DFT results

scalar-relativistic ωB97M-V gives a neutral Sr atom interacting with a neutral Sb atom in vacuum (lowest electronic state found, relative to the separate atoms) (remark: not checked against measurements) an interaction energy at a separation of 0.7 Å of 982.0 eV, an interaction energy at a separation of 0.8 Å of 593.8 eV, an interaction energy at a separation of 0.9 Å of 371.2 eV, an interaction energy at a separation of 1 Å of 242.3 eV, an interaction energy at a separation of 1.1 Å of 163.6 eV and an interaction energy at a separation of 1.2 Å of 112.8 eV.
rev-vdW-DF2 predicts that the elementary step CH2CHCH* + * → CHCHCH* + H* on RuAl(100) with Al termination (remark: not checked against measurements) has a ΔE_rxn (species adsorbed separately) of 0.11 eV.
ωB97M-V//r2SCAN+rVV10 predicts that the reaction Mg* + In(CH3)3(g) → [1 In in Mg's place, with 1 CH3 adsorbed]* + Mg(CH3)2(g) at a top Mg atom (originally bonded to 5 O) on (100)-oriented MgO with a clean surface (1.41 nm² cell) (remark: not checked against measurements) has a reaction energy for the conversion step of 2.21 eV.
a collision-limit estimate on CCSD(T)//PBE0-D3(BJ) gives the gas-phase reaction [YI3]2 → 2 YI3 (remark: not checked against measurements) a log10(k∞,max/s⁻¹) at 200 °C of -4.0, a log10(k∞,max/s⁻¹) at 300 °C of 0.0 and a log10(k∞,max/s⁻¹) at 400 °C of 2.9.
r2SCAN-D4//PBE0-D3(BJ) gives the gas-phase reaction SnH3(NHtBu) → SnH2 + tBuNH2 (remark: not checked against measurements) a reaction enthalpy at 298 K of 75.0 kJ mol⁻¹.
ωB97X-D3(BJ) gives gaseous SiEtF3 (name: ethyltrifluorosilane) a zero-point vibrational energy of 2.063 eV.
r2SCAN + Boltzmann transport with a constant mean free path gives orthorhombic YPtSi (No. 62) (r2SCAN structure, axes b < a < c) (remark: this method missed its lab check; a component's sign depends on the scattering that is assumed; so anisotropic that a polycrystal's value can lie far from the mean) an ordinary low-field Hall coefficient R_H for B ∥ a at 295 K (negative for electrons) of 4.77 ×10⁻¹⁰ m³/C, a weak-field ordinary Hall coefficient at 295 K with the magnetic field along the b axis of -2.00 ×10⁻¹⁰ m³/C, an ordinary weak-field Hall coefficient at 295 K with the field along the c axis (negative for electron-like carriers) of 3.09 ×10⁻¹⁰ m³/C and an orientationally averaged weak-field ordinary Hall coefficient at 295 K of 1.95 ×10⁻¹⁰ m³/C.
B2GP-PLYP-D3(BJ)//ωB97X-D3(BJ) predicts that the gas-phase dissociation TaF3Cl → TaF3 + Cl (remark: not checked against measurements) has a bond dissociation energy at 0 K of 4.13 eV.